When a P atom occupying a N lattice site (site 2 of 6) in AlScGa4N6 [Cm] (1 in 18) is calculated with PBE, the substitution energy E_sub is 3.3 eV.

We ran revPBE on a Mo atom occupying a Nb lattice site (site 2 of 3) in NbTaC2 [P1] (1 in 6) (remark: doubtful: it includes the strain energy of another functional's geometry) and found that its substitution energy E_sub is 1.4 eV.

When a Te atom occupying an As lattice site (site 6 of 6) in AlGa2In3As6 [P3m1] (1 in 18) is calculated with optB88-vdW (remark: doubtful: it includes the strain energy of another functional's geometry), the substitution energy E_sub is 0.5 eV.

We ran PBE+D3(BJ) on Sb substituting for Si in Si2N2O [Cmc21] (1 in 12) (remark: doubtful: it includes the strain energy of another functional's geometry) and found that its substitution energy E_sub is 6.3 eV.

We ran rev-vdW-DF2 on As substituting for Se (next to 2 Ti and 1 Zr) in ZrTiSe2Te2 [Pm] (1 in 8) (remark: doubtful: it includes the strain energy of another functional's geometry) and found that its substitution energy E_sub is 1.3 eV.

We ran LAK on a N atom occupying a C lattice site (site 4 of 4) in GeSi3C4 [P3m1] (1 in 16) (remark: doubtful: it includes the strain energy of another functional's geometry) and found that its substitution energy E_sub is 0.7 eV.

When Sb substituting for Te in a sheet of MoTe2 (1 in 24) is calculated with PBE (remark: doubtful: it includes the strain energy of another functional's geometry), the substitution energy E_sub is 1.3 eV.

When B substituting for Si in Ge2Si [P21/m] (1 in 8) is calculated with PET-OMat-S (machine-learned potential), the substitution energy E_sub is 0.8 eV.

We ran MACE-MPA-0 (machine-learned potential) on a Mg atom occupying an Ag lattice site in InAgRbCsBr6 [F-43m] (1 in 4) and found that its substitution energy E_sub is -2.7 eV.

We ran PBEsol on a Hf atom occupying a Ta lattice site in chromium tantalate [Cmmm] (under -3% of biaxial strain in the (001) plane ({001} on the underlying tetragonal axes), 1 in 4) (remark: doubtful: it includes the strain energy of another functional's geometry) and found that its substitution energy E_sub is -1.4 eV.

When a Si atom occupying a N lattice site (next to 3 Al and 1 Ga) in AlGa5N3P3 [P3m1] (1 in 9) is calculated with r²SCAN+rVV10 (remark: doubtful), the substitution energy E_sub is 2.9 eV.

When a Ga atom occupying a Si lattice site in HgCu2SiSe4 [I-4] (1 in 4) is calculated with PBE, the substitution energy E_sub is -0.5 eV.

We ran MACE-MPA-0 (machine-learned potential) on an In atom occupying a Pb lattice site (next to 6 Te) in MgPb2SeTe2 [P3m1] (1 in 8) and found that its substitution energy E_sub is 0.3 eV.

When an As atom occupying a Ge lattice site (site 4 of 4) in GeSi2 [Cm] (1 in 12) is calculated with r2SCAN (remark: doubtful: it includes the strain energy of another functional's geometry), the substitution energy E_sub is 0.6 eV.

We ran SevenNet-0 (machine-learned potential) on Ir substituting for Pt in orthorhombic PtSi [Pnma] (1 in 16) and found that its substitution energy E_sub is -0.2 eV.

We ran PET-OMAD-S (machine-learned potential) on S substituting for As in Ga3NPAs [P3m1] (1 in 4) and found that its substitution energy E_sub is -1.1 eV.

When a Sb atom occupying a Sn lattice site in Sn2RbKO3 [R-3m] (1 in 8) is calculated with PBEsol, the substitution energy E_sub is 1.3 eV.

We ran r2SCAN on a W atom occupying a Ti lattice site in TaTiC2 [Pmmn] (1 in 8) and found that its substitution energy E_sub is 2.2 eV.

We ran PBEsol on In substituting for Ga in Ti2Ga [P63/mmc] (1 in 12) (remark: doubtful: it includes the strain energy of another functional's geometry) and found that its substitution energy E_sub is 1.0 eV.

When Pt substituting for Cu (site 1 of 2) in Cu2ZnGeSe4 [I-4] (1 in 8) is calculated with PET-OMAD-S (machine-learned potential), the substitution energy E_sub is 1.1 eV.

When an As atom occupying a Si lattice site (5-fold site) in IrLaSi3 [I4mm] (1 in 15) is calculated with rSCAN (remark: doubtful: it includes the strain energy of another functional's geometry), the substitution energy E_sub is -0.2 eV.

When a B atom occupying a C lattice site (site 1 of 2) in Si5C2Ge3 [Cm] (1 in 6) is calculated with PET-OMAD-S (machine-learned potential), the substitution energy E_sub is -1.0 eV.

We ran PBEsol on a W atom occupying a Ta lattice site in TaTiZrN3 [P3m1] (1 in 4) and found that its substitution energy E_sub is 1.9 eV.

We ran r2SCAN on an As atom occupying a Si lattice site in RuLaSi [P4/nmm] (1 in 8) and found that its substitution energy E_sub is -0.3 eV.

When a Sb atom occupying a Se lattice site (site 1 of 3) in Ga2In2Se3Te [P3m1] (1 in 12) is calculated with optB86b-vdW (remark: doubtful: it includes the strain energy of another functional's geometry), the substitution energy E_sub is 1.8 eV.

When As substituting for Se in chalcopyrite AgGaSe2 [I-42d] (1 in 16) is calculated with SevenNet-0 (machine-learned potential), the substitution energy E_sub is 0.9 eV.

We ran PET-OMat-S (machine-learned potential) on Sn substituting for Al (next to 8 Al, 2 Ta and 2 Ti) in TiTaAl6 [P4/mmm] (1 in 24) and found that its substitution energy E_sub is 0.8 eV.

We ran PET-MAD-S 1.6 (machine-learned potential) on Ga substituting for As (4-fold site) in YCuAs2 [P4/nmm] (1 in 16) and found that its substitution energy E_sub is 1.6 eV.

When Zn substituting for Al in Al [Fm-3m] (1 in 27) is calculated with SevenNet-0 (machine-learned potential), the substitution energy E_sub is 0.1 eV.

We ran PBEsol on a Te atom occupying a Se lattice site (next to 1 Hg and 3 Mg) in MgHgSe2 [P63mc] (1 in 16) and found that its substitution energy E_sub is 0.7 eV.

When a Zn atom occupying a Cu lattice site in β-copper iodide [P63mc] (1 in 18) is calculated with LAK (remark: doubtful: it includes the strain energy of another functional's geometry), the substitution energy E_sub is 0.9 eV.

When a Se atom occupying a Cl lattice site in hexagonal lanthanum(III) chloride (1 in 18) is calculated with PBE, the substitution energy E_sub is 2.8 eV.